Computed values

## Zn6Au3Ca2 (P31m), neutral vacant Ca site, calculated in a cell of 33 atoms
DFT-r2SCAN results
D(E) averaged from about 0.4 eV below to about 0.4 eV above E_F: 0.396 states/eV per atom

## Nb3WV2C6 (Pm), Zr substituting for Nb (site 3 of 3), 1 in 6
r2SCAN+SOC results
D(E) averaged from about 0.4 eV below to about 0.4 eV above E_F: 0.407 states/eV per atom

## Sn3TaSSe7 (Pm), neutral O in an interstitial position, calculated in a cell of 24 atoms
rVV10 results
D(E) averaged from about 0.4 eV below to about 0.4 eV above E_F: 0.259 states/eV per atom

## Zr3Ta2Ti3Si8 (Pm)
r2SCAN-L results
D(E) averaged from about 0.4 eV below to about 0.4 eV above E_F: 0.482 states/eV per atom

## L12 Cu3Pt, Co substitutional on Pt, 1/8 substitution
DFT-HSE06 results
D(E) averaged from about 0.4 eV below to about 0.4 eV above E_F: 0.242 states/eV per atom
spin polarization near the Fermi level: -2.98 %
maximum local spin moment: 2.004 μ_B

## Cu2Co3Ru (Amm2), neutral vacant Co site (next to 4 Co, 4 Cu and 4 Ru), calculated in a cell of 36 atoms
DFT-r2SCAN results
D(E) averaged from about 0.4 eV below to about 0.4 eV above E_F: 0.821 states/eV per atom
spin polarization near the Fermi level: -41.51 %
cell spin magnetic moment: 35.83 μ_B
maximum local spin moment: 2.010 μ_B

## RuCoSrGe2 (I-4m2), neutral vacant Ge site, calculated in a cell of 25 atoms
r2SCAN+rVV10 results
D(E) averaged from about 0.4 eV below to about 0.4 eV above E_F: 0.536 states/eV per atom

## Sc2AgGa (P4/mmm), Zn substituting for Ga, 1 in 8
DFT-PBEsol results
D(E) averaged from about 0.4 eV below to about 0.4 eV above E_F: 0.785 states/eV per atom

## Ni3Si (Pm-3m), Au substitutional on Si, dopant: Au, 25%
DFT-PBEsol results
D(E) averaged from about 0.4 eV below to about 0.4 eV above E_F: 1.090 states/eV per atom
spin polarization near the Fermi level: -11.89 %
cell spin magnetic moment: 1.351 μ_B
maximum local spin moment: 0.122 μ_B

## ZnAg2F5 (Cc), In substitutional on Zn, 1/4 substitution
DFT-PBEsol results
remark: doubtful: the average over energy may be far from the value at the Fermi level itself, and can even change the other way
D(E) averaged from about 0.4 eV below to about 0.4 eV above E_F: 0.469 states/eV per atom

## NiSi2 (Fm-3m), V substituting for Si, 6.25% V
M11-L results
D(E) averaged from about 0.4 eV below to about 0.4 eV above E_F: 0.396 states/eV per atom

## Bi2RhCa (P4/nmm)
rev-vdW-DF2 results
D(E) averaged from about 0.4 eV below to about 0.4 eV above E_F: 0.608 states/eV per atom

## Hf4Zr4MoW3Ir4 (P-43m)
r2SCAN-L results
D(E) averaged from about 0.4 eV below to about 0.4 eV above E_F: 0.843 states/eV per atom
mixing enthalpy with respect to F-43m HfZrMoIr and F-43m HfZrWIr: 0.421 meV atom⁻¹

## MoP (P3m1), Hf substitutional on Mo, 1/18 substitution
r2SCAN+SOC results
D(E) averaged from about 0.4 eV below to about 0.4 eV above E_F: 0.409 states/eV per atom

## ScAgCuAl (F-43m), neutral Ag-on-Al antisite, 32-atom cell
DFT-HSE06 results
D(E) averaged from about 0.4 eV below to about 0.4 eV above E_F: 0.345 states/eV per atom

## Pt3B (P2221)
vdW-DF2 results
D(E) averaged from about 0.4 eV below to about 0.4 eV above E_F: 0.466 states/eV per atom

## TaW3S2Se6 (P-6m2), As substituting for Se (site 1 of 3), 1 in 18
GFN1-xTB (tight binding) results
D(E) averaged from about 0.4 eV below to about 0.4 eV above E_F: 0.293 states/eV per atom

## inverse Heusler CoMn2Sb, neutral Co-on-Mn antisite defect (next to 4 Mn and 4 Sb), calculated in a cell of 32 atoms
BEEF-vdW results
remark: doubtful
D(E) averaged from about 0.4 eV below to about 0.4 eV above E_F: 0.777 states/eV per atom
spin polarization near the Fermi level: 58.25 %
cell spin magnetic moment: 34 μ_B
maximum local spin moment: 3.228 μ_B

## Hf2Si (I4/mcm), Mg substituting for Si, 1 in 8
mBEEF results
D(E) averaged from about 0.4 eV below to about 0.4 eV above E_F: 0.548 states/eV per atom

## InZrSc (P6_3/mmc), Sn substitutional on In, 1/12 substitution
DFT-r2SCAN results
remark: doubtful: the cells may differ in a second way, such as a distortion that only some of them made, so their differences needn't come from the stated change
D(E) averaged from about 0.4 eV below to about 0.4 eV above E_F: 1.078 states/eV per atom

## W3Ta2 (Fmmm)
DFT-r2SCAN results
D(E) averaged from about 0.4 eV below to about 0.4 eV above E_F: 0.566 states/eV per atom

## MgZrCo4 (F-43m)
DFT-HSE06 results
D(E) averaged from about 0.4 eV below to about 0.4 eV above E_F: 0.399 states/eV per atom
spin polarization near the Fermi level: -6.27 %
maximum local spin moment: 1.899 μ_B

## InAu5Ge (P4/mmm), neutral B in an interstitial position, calculated in a cell of 28 atoms
DFT-r2SCAN results
D(E) averaged from about 0.4 eV below to about 0.4 eV above E_F: 0.305 states/eV per atom

## Sn4CuAg4Au (Pm), Pb substitutional on Sn (next to 4 Ag, 1 Au, 2 Cu and 3 Sn), dopant: Pb, 25%
TPSS results
D(E) averaged from about 0.4 eV below to about 0.4 eV above E_F: 0.353 states/eV per atom